Computed values

We ran DFT-HSE06 on a complex of P substituting for C and As substituting for Si in 4H-silicon carbide [P6_3mc] (hk configuration, C(h) and Si(k) sites, total magnetic moment 1 μ_B for q = +1 and 0 μ_B for q = 0) (remark: one charge is never the lowest (negative U); the same atoms are lower as another defect; such values missed their lab check) and found that its full width at half maximum of the emission band at 0 K for hole capture at charge 0 is 0.41 eV.